First-principles data

Ba₂LaTaO₆ (P2₁/c, No. 14) by HSE06 => theoretical band gap 5.08 eV